Formula & Case & Method & Remark & Result \\
\hline
cleavage of free LaCl3(PH3)⁺ into LaCl2(PH3) and Cl with the charge retained on the Cl fragment & - & ωB97M-V//ωB97X-D3(BJ) & not checked against measurements & dissociation energy at 0 K 9.21 eV \\
amorphous HfO2 with 6.7 OH per nm² & reaction O-[C4H12NSi]* + Hf(OtBu)4 → O-Hf(OtBu)3* + [C4H12NSi]OtBu (Hf(OtBu)4 = tetrakis(tert-butoxo)hafnium) at a full inhibitor layer of bis(dimethylamino)dimethylsilane (bound by SiMe2(NMe2)2 + H* → SiC4H12N* + C2H7N; 1.7 per nm²), 1.19 nm² cell & ωB97M-V//r2SCAN+rVV10 & not checked against measurements; one patch of a glass that a learned potential made; the separated products may be too high & reaction energy (from the separated reactants to the separated products) -0.55 eV \\
gaseous TiCl3(StBu)⁻ & doublet, anion of: (tert-butanethiolato)trichlorotitanium & ωB97X-D3(BJ) & - & Hirshfeld charge on the Ti atom 0.25 e; least positive Hirshfeld charge on one Cl atom -0.32 e; most positive Hirshfeld charge on one Cl atom -0.30 e; Hirshfeld charge on the tert-butanethiolato ligand -0.32 e; Hirshfeld spin population on the Ti atom 0.89; lowest Hirshfeld spin population on one Cl atom 0.01 \\
Cl in place of an interfacial Sc atom in the Al3Sc(111)/Ti(0001) coincidence cell & one solute atom per 0.87 nm², matched at 1:4 surface cells, rotated by 0°, Ti strained by -1.6% and -1.6% & PBEsol & the same calculation in r2SCAN missed its lab check; an idealized interface, with no sites tried inside the Ti; the conductor would break within itself first & Rice-Wang change in the work of separation per solute atom (negative if embrittling) (solute on the Al3Sc fracture surface) -0.17 eV \\